Calculated properties

Ti2NbCo3 [Imma], (001) surface, 5.9 Å film by PET-OMat-S (machine-learned potential) -> surface energy σ 2.06 J/m²
AgSbSe [Pnma], (010) surface, 10.7 Å film by HSE06 (remark: doubtful: it includes the strain energy of another functional's geometry) -> surface energy σ 0.40 J/m²
BaCuAlSi2 [I-4m2], (100) surface, 6.5 Å film by r²SCAN+rVV10 -> surface energy σ 1.01 J/m²
Ru-Ni-Al compound RuNiAl [No. 63], (001) facet, 9.4 Å slab by r2SCAN (remark: doubtful: it includes the strain energy of another functional's geometry) -> surface energy σ 2.22 J/m²
BeCd2SeTe2 [I-4m2], (100) surface, 10.6 Å film by rev-vdW-DF2 (remark: doubtful: it includes the strain energy of another functional's geometry) -> surface energy σ 0.40 J/m²
Ti4Ru [R-3m], (11-20) surface, 8.8 Å film by PET-OMat-S (machine-learned potential) -> surface energy σ 1.88 J/m²
ordered ZnS₀.₂₅Se₀.₇₅ [No. 8], (010) facet, 3.9 Å slab by BEEF-vdW (remark: doubtful: it includes the strain energy of another functional's geometry) -> surface energy σ 0.30 J/m²
Ir-Co compound IrCo [No. 187], (11-20) facet, 6.6 Å slab by r²SCAN+rVV10 -> surface energy σ 3.12 J/m²
LiNd₂O₃H [No. 71], (010) facet, 3.6 Å slab by PBEsol -> surface energy σ 0.88 J/m²
Y-Cu-Zn-Ga compound Y₄CuZn₂Ga [No. 166], (11-20) facet, 9.9 Å slab by MACE-MPA-0 (machine-learned potential) -> surface energy σ 1.01 J/m²
V-Mo-Mn compound V₂MoMn [No. 225], (110) facet, 6.2 Å slab by optB86b-vdW (remark: doubtful: it includes the strain energy of another functional's geometry) -> surface energy σ 3.29 J/m²
Co-Cu-Al compound Co₃CuAl₄ [No. 123], (110) facet, 10.0 Å slab by r²SCAN+rVV10 -> surface energy σ 2.38 J/m²
Pb₄SnSe₄Te [No. 8], (010) facet, 8.7 Å slab by SG4 (remark: doubtful: it includes the strain energy of another functional's geometry) -> surface energy σ 0.34 J/m²
Ti-Pt-Pd-Au compound TiPtPdAu [No. 119], (100) facet, 5.9 Å slab by r2SCAN -> surface energy σ 2.08 J/m²
BaSrZn2SiSn [P3m1], (11-20) surface, 6.7 Å film by vdW-DF2 (remark: doubtful: it includes the strain energy of another functional's geometry) -> surface energy σ 0.76 J/m²
Mg-Ag-Sn compound Mg₄Ag₃Sn [No. 166], (11-20) facet, 4.7 Å slab by LDA (remark: doubtful: it includes the strain energy of another functional's geometry) -> surface energy σ 0.96 J/m²
magnesium cadmium mercury sulfide MgCdHgS₃ [No. 44], (010) facet, 10.3 Å slab by MS-PBEl (remark: doubtful: it includes the strain energy of another functional's geometry) -> surface energy σ 0.33 J/m²
tantalum niobium carbide TaNb₂C₂ [No. 166], (11-20) facet, 7.8 Å slab by HSE06 (remark: doubtful: it includes the strain energy of another functional's geometry) -> surface energy σ 3.48 J/m²
LiTaCoAl [F-43m], (110) surface, 4.2 Å film by r2SCAN -> surface energy σ 2.17 J/m²
SrZrSe3 [Pnma], (010) surface, 5.9 Å film by HSE06 -> surface energy σ 0.66 J/m²
Ta-W-Ru compound Ta₄WRu [No. 123], (110) facet, 6.8 Å slab by HSE06 (remark: doubtful: it includes the strain energy of another functional's geometry) -> surface energy σ 3.15 J/m²
Ir3Rh [P63/mmc], (0001) surface, 6.6 Å film by WC (remark: doubtful: it includes the strain energy of another functional's geometry) -> surface energy σ 2.62 J/m²
platinum palladium silver boride PtPdAgB [No. 160], (11-20) facet, 9.2 Å slab by PBEsol -> surface energy σ 1.57 J/m²
hafnium aluminum phosphide Hf₄AlP [No. 97], (100) facet, 9.8 Å slab by HISS (remark: doubtful: it includes the strain energy of another functional's geometry) -> surface energy σ 2.64 J/m²
Rh₂Zn₄GeSi [No. 187], (11-20) facet, 4.1 Å slab by PET-OMat-S (machine-learned potential) -> surface energy σ 1.14 J/m²
Pt-Ag-Cu compound PtAg₂Cu₄ [No. 160], (11-20) facet, 4.1 Å slab by rev-vdW-DF2 (remark: doubtful: it includes the strain energy of another functional's geometry) -> surface energy σ 1.61 J/m²
V5WRu4 [P4/mmm], (110) surface, 4.2 Å film by BEEF-vdW (remark: doubtful: it includes the strain energy of another functional's geometry) -> surface energy σ 2.54 J/m²
ordered ScTe₀.₅Se₀.₅ [No. 187], (11-20) facet, 5.8 Å slab by r²SCAN+SOC (remark: doubtful: it includes the strain energy of another functional's geometry) -> surface energy σ 0.83 J/m²
Fe-Co-Pd-Ni compound Fe₄CoPd₂Ni [No. 99], (110) facet, 3.7 Å slab by PBEsol -> surface energy σ 2.31 J/m²
Ag-Cu compound AgCu₆ [No. 71], (110) facet, 10.5 Å slab by PBEsol -> surface energy σ 1.47 J/m²
sodium cadmium phosphide NaCd₄P₃ [No. 166], (11-20) facet, 8.6 Å slab by PBEsol -> surface energy σ 0.59 J/m²
Nb-Fe compound Nb₅Fe [No. 65], (100) facet, 4.5 Å slab by r2SCAN (remark: doubtful: it includes the strain energy of another functional's geometry) -> surface energy σ 2.26 J/m²